Computed values

We ran r²SCAN on VCu$_4$ in C2/m, no. 12 (remark: not the ground state) and found that its D(E) averaged from about 0.4 eV below to about 0.4 eV above E$_F$ is 0.528 states/eV per atom, its polycrystalline shear modulus in the Voigt-Reuss-Hill approximation is 54.47 GPa, its Young's modulus E in the Hill approximation is 145.7 GPa, its Γ-point frequency of the computational cell's topmost phonon branch is 270.6 cm^-1, its largest local magnetic moment (spin contribution) is 1.871 Bohr magnetons and its isotropic Poisson ratio (VRH) is 0.337. We ran r2SCAN+D3(BJ)-ATM on Ti$_4$Bi$_2$Sb$_5$As in Amm2, no. 38 (-2.4% isotropic strain within the (010) plane) and found that its D(E) averaged from about 0.4 eV below to about 0.4 eV above E$_F$ is 0.367 states/eV per atom, its E$_{strained}$ − E$_{unstrained}$ is 15.79 meV/atom and its average in-plane stress (tensile positive) is -5.120 GPa. We ran PBEsol on SrMgAuGe$_2$ in I$\bar{4}$m2, no. 119 and found that its D(E) averaged from about 0.4 eV below to about 0.4 eV above E$_F$ is 0.236 states/eV per atom and its Γ-point frequency of the computational cell's topmost phonon branch is 272.0 cm^-1. When CaAgF$_4$ in I4/mcm, no. 140 is calculated with vdW-DF-cx, the D(E) averaged from about 0.4 eV below to about 0.4 eV above E$_F$ is 0.441 states/eV per atom. We ran rev-vdW-DF2 on TaCoRh in C2/m, no. 12 and found that its D(E) averaged from about 0.4 eV below to about 0.4 eV above E$_F$ is 0.744 states/eV per atom. We ran HISS on Ti$_3$C$_2$V in P6$_3$/mmc, no. 194 and found that its D(E) averaged from about 0.4 eV below to about 0.4 eV above E$_F$ is 0.409 states/eV per atom. When SnTaGe2 in P3m1 is calculated with PBEsol, the D(E) averaged from about 0.4 eV below to about 0.4 eV above E$_F$ is 0.514 states/eV per atom. When Ta$_4$AlSi in I422, no. 97 is calculated with WC, the D(E) averaged from about 0.4 eV below to about 0.4 eV above E$_F$ is 0.618 states/eV per atom.